{"formula": "atomic Cl adsorbed on bare θ-TaN(0001), ending in Ta", "case": "surface coverage 1.12 /nm²", "xc": "r²SCAN+rVV10", "remark": "the surface is metastable, as it has a lower form", "shortest adsorbate–surface Cl–Ta distance [Å]": 2.51}
{"formula": "SiCl4 on an initially clean (100) surface of TaC", "case": "molecular adsorption, coverage 0.78 nm⁻²", "xc": "r²SCAN+rVV10", "shortest adsorbate–surface Cl–Ta distance [Å]": 2.61, "shortest adsorbate–surface Si–C distance [Å]": 1.82, "largest Si-Cl bond length change, adsorbed minus free molecule [Å]": 0.256}
{"formula": "Cl atom adsorbed on the clean Ta(110) surface", "case": "surface coverage 0.81 /nm²", "xc": "r²SCAN+rVV10", "shortest adsorbate–surface Cl–Ta distance [Å]": 2.52}